Calculated properties

Compound	Symmetry	System	Functional	Atomic volume [Å3/atom]
tetragonal Nb5Ge3	-	-2% biaxial strain in the (001) plane	PBE	16.6
Hf3W3Si2C4	No. 156	-	PBEsol	12.9